Calculated properties

Cs₂SiH₆ in Fm3̄m, +2% uniaxial strain along [001], other dimensions held by LDA => effective mass of electrons 0.41 mₑ
CuSr₂Sb in Fm3̄m by PBEsol (remark: doubtful: the gap is so narrow that the bands may be inverted) => effective mass of electrons 0.15 mₑ